Simulation summary

crystal; system; method; remark; mean polar displacement of Ta along a [Å]; mean polar displacement of Ta along b [Å]; mean polar displacement of Ta along c [Å]
perovskite-type KTaO3; (110) film at +2% biaxial strain, space group Cmm2, pseudocubic axes a ≤ b; PBEsol; not checked against measurements; 0.000; 0.000; 0.109